Crystal; Case; Theory; Remark; Result
reaction Ru(PhEt)(chd)* → Ru(cyclo[C(CHCH3)CHCHCHCHCH])(chd)* + H* on Ru(10-11); PhEt: ethylbenzene, chd: 1,3-cyclohexadiene; harmonic transition-state theory on r2SCAN+rVV10//rev-vdW-DF2; "the same calculation in rev-vdW-DF2 missed its lab check on barriers; an adsorbed state has a lower form, perhaps behind a barrier"; "log10 of the forward rate constant in s⁻¹ at 200 °C 11.1; log10 of the forward rate constant in s⁻¹ at 300 °C 11.5; log10 of the forward rate constant in s⁻¹ at 400 °C 11.7"
reaction Ir(C2H4)2(Cp)* → Ir(C2H4)(Cp)* + C2H4* on Ir(211); -; harmonic transition-state theory on RPBE//rev-vdW-DF2; "an adsorbate's ring lies on the surface, and has nearly left its metal; it probably has a faster way to split; only an estimate, as no saddle converged; further bonds break past the saddle"; "log10 of the forward rate constant in s⁻¹ at 200 °C 9.3; log10 of the forward rate constant in s⁻¹ at 300 °C 9.9; log10 of the forward rate constant in s⁻¹ at 400 °C 10.3; log10 of the reverse rate constant in s⁻¹ at 300 °C, per site at unit coverages 5.2"
reaction MoH2Cp2* + O* → MoH2(Cp)* + cyclo[CH(O)CHCHCHCH]* on Mo(110) precovered with 6.8 O per nm²; 1.75 nm² cell; harmonic transition-state theory on RPBE//rev-vdW-DF2; "an adsorbate's ring lies on the surface, and has nearly left its metal; the barrier may be far too high, as the path may not begin at the reactant's lowest pose; the barrier may be too low, as DFT didn't follow the whole path; DFT didn't follow the whole path; may be too fast, as any rise to the separated fragments isn't counted"; "log10 of the forward reaction rate per site in s⁻¹ at unit coverages and 200 °C -6.2; log10 of the forward reaction rate per site in s⁻¹ at unit coverages and 300 °C -2.9; log10 of the forward reaction rate per site in s⁻¹ at unit coverages and 400 °C -0.6"
the reaction Rh(acac)(cod)* → Rh(cod)* + acac* on Rh(211) precovered with 4.5 Si per nm²; 1.78 nm² cell, acac: acetylacetonate, cod: 1,5-cyclooctadiene; harmonic transition-state theory on optB88-vdW//rev-vdW-DF2; "the same calculation in rev-vdW-DF2 missed its lab check on clean surfaces' barriers; only an estimate, as no saddle converged; may be too fast, as any rise to the separated fragments isn't counted"; "log10 of the forward rate constant in s⁻¹ at 200 °C 9.1; log10 of the forward rate constant in s⁻¹ at 300 °C 9.8; log10 of the forward rate constant in s⁻¹ at 400 °C 10.2; base-10 logarithm of the reactive sticking coefficient at 300 °C 0.0"
reaction Ni(dmap)2* → Ni(dmap)* + dmap* on Al/Ni-terminated NiAl(110) precovered with 1.2 dmap per nm²; 1.64 nm² cell, dmap: 1-dimethylamino-2-propoxide; harmonic transition-state theory on RPBE//rev-vdW-DF2; "the layer has a lower arrangement that the search missed; the search may have missed a lower arrangement of the layer; may be too fast, as any rise to the separated fragments isn't counted; DFT didn't follow the whole path; the reactant is unbound in this method, so this means little"; "log10 of the forward rate constant in s⁻¹ at 200 °C 13.0; log10 of the forward rate constant in s⁻¹ at 300 °C 13.1; log10 of the forward rate constant in s⁻¹ at 400 °C 13.1"